r²SCAN run on copper dialuminide in I4/mcm, I_i, other low-energy position, I in place of a host Al pushed off-site, I neighbors Cu ×4 and Al ×12, I offset 0.18 Å from the nearest regular Al lattice site finished: closest I-Cu contact = 2.71 angstrom, closest I-Al contact = 2.98 angstrom